Q: What does DFT (r2SCAN) give for Ta6NiSn2 (space group P-62m)?
A: The wavelength at the reflectance minimum is 600 nm and the reflectivity at the dip is 51 %.

Q: What does r2SCAN+rVV10 give for La₈SiTe₄S₃ (space group R3̄m)?
A: The wavelength at the reflectance minimum is 620 nm and the reflectivity at the dip is 20 %.

Q: What does DFT (r2SCAN) give for AlVZr₂N (space group P4/mmm)?
A: The wavelength at the reflectance minimum is 530 nm and the reflectivity at the dip is 48 %.

Q: What does DFT (r2SCAN) give for Ca2Cu3AlSi4 (space group P-4m2)?
A: The wavelength at the reflectance minimum is 710 nm and the reflectivity at the dip is 39 %.

Task: estimate the DFT (r2SCAN) result for GaIr₄Zr₂Si₃ (space group P4̄m2).
Answer: wavelength at the reflectance minimum 630 nm and reflectivity at the dip 45 %

Task: estimate the DFT (r2SCAN) result for PtCoSi₄ (space group R3̄m).
Answer: wavelength at the reflectance minimum 610 nm and reflectivity at the dip 34 %

Q: What does DFT (r2SCAN) give for AlPd₃Ca₂Si₄ (space group P4̄m2)?
A: The wavelength at the reflectance minimum is 440 nm and the reflectivity at the dip is 33 %.

Q: What does DFT (r2SCAN) give for Pt₂Zr (space group I4/mmm)?
A: The wavelength at the reflectance minimum is 610 nm and the reflectivity at the dip is 42 %.

Task: estimate the DFT (r2SCAN) result for Ga₂Pd₅Y (space group I4/mmm).
Answer: wavelength at the reflectance minimum 540 nm and reflectivity at the dip 47 %

Task: estimate the DFT (r2SCAN) result for Ir₂HfCa (space group P4/mmm).
Answer: wavelength at the reflectance minimum 420 nm and reflectivity at the dip 32 %

Task: estimate the DFT (r2SCAN) result for MgVFe4 (space group F-43m).
Answer: wavelength at the reflectance minimum 490 nm and reflectivity at the dip 55 %

Task: estimate the DFT (r2SCAN) result for CuCaN (space group P4/mmm).
Answer: wavelength at the reflectance minimum 460 nm and reflectivity at the dip 27 %

Q: What does DFT (r2SCAN) give for Zn₁₀MgSr (space group Pmmm)?
A: The wavelength at the reflectance minimum is 610 nm and the reflectivity at the dip is 66 %.

Q: What does r2SCAN+rVV10 give for BiGaMg (space group Pnma)?
A: The wavelength at the reflectance minimum is 460 nm and the reflectivity at the dip is 60 %.

Task: estimate the DFT (r2SCAN) result for AlAg₃Ba₂Ge₄ (space group P4̄m2).
Answer: wavelength at the reflectance minimum 640 nm and reflectivity at the dip 42 %

Q: What does DFT (r2SCAN) give for InZn₈ (space group I4/mmm)?
A: The wavelength at the reflectance minimum is 490 nm and the reflectivity at the dip is 76 %.

Q: What does DFT (r2SCAN) give for BaAu2ZnGa (space group I-4m2)?
A: The wavelength at the reflectance minimum is 740 nm and the reflectivity at the dip is 60 %.

Task: estimate the r2SCAN+rVV10 result for Sn₂PaTl₂S₆ (space group C2/m).
Answer: wavelength at the reflectance minimum 540 nm and reflectivity at the dip 25 %

Task: estimate the DFT (r2SCAN) result for RuSi (space group C2/m).
Answer: wavelength at the reflectance minimum 620 nm and reflectivity at the dip 41 %

Q: What does DFT (r2SCAN) give for ZnGaAl (space group I4mm)?
A: The wavelength at the reflectance minimum is 730 nm and the reflectivity at the dip is 84 %.

Q: What does DFT (r2SCAN) give for RhCrZr₂ (space group P4/mmm)?
A: The wavelength at the reflectance minimum is 410 nm and the reflectivity at the dip is 47 %.

Q: What does DFT (r2SCAN) give for AgNi₃Ca₂As₄ (space group P4̄m2)?
A: The wavelength at the reflectance minimum is 490 nm and the reflectivity at the dip is 25 %.

Q: What does DFT (r2SCAN) give for Rh₂MgCa₂ (space group P4/mbm)?
A: The wavelength at the reflectance minimum is 490 nm and the reflectivity at the dip is 49 %.

Task: estimate the DFT (r2SCAN) result for GaNb₅ (space group Cmmm).
Answer: wavelength at the reflectance minimum 410 nm and reflectivity at the dip 52 %

Q: What does DFT (r2SCAN) give for Ag₂MgSrGe (space group Imm2)?
A: The wavelength at the reflectance minimum is 600 nm and the reflectivity at the dip is 49 %.

Task: estimate the DFT (r2SCAN) result for Ir₄ZrY₂Ge₃ (space group P4̄m2).
Answer: wavelength at the reflectance minimum 570 nm and reflectivity at the dip 42 %

Q: What does DFT (r2SCAN) give for Pd₉Mg₂Ca (space group P4/mmm)?
A: The wavelength at the reflectance minimum is 480 nm and the reflectivity at the dip is 53 %.

Task: estimate the DFT (r2SCAN) result for SnIn₂Ag₉ (space group P4/mmm).
Answer: wavelength at the reflectance minimum 450 nm and reflectivity at the dip 62 %

Task: estimate the DFT (r2SCAN) result for Pt₆MnMg (space group P4/mmm).
Answer: wavelength at the reflectance minimum 550 nm and reflectivity at the dip 58 %

Q: What does DFT (r2SCAN) give for ThAu2Hg (space group Fm-3m)?
A: The wavelength at the reflectance minimum is 490 nm and the reflectivity at the dip is 35 %.

Task: estimate the DFT (r2SCAN) result for Zn₃Pt₂RhY₃ (space group P6̄2m).
Answer: wavelength at the reflectance minimum 510 nm and reflectivity at the dip 42 %

Q: What does DFT (r2SCAN) give for FeV₅ (space group Cmmm)?
A: The wavelength at the reflectance minimum is 410 nm and the reflectivity at the dip is 54 %.